DFT-PBE gives Ge2Si (space group C2/m) a minimum interatomic distance excluding H atoms of 2.367 Å. DFT-PBE predicts that ordered Ge0.25Si0.75 (space group No. 11) has a minimum interatomic distance excluding H atoms of 2.369 Å.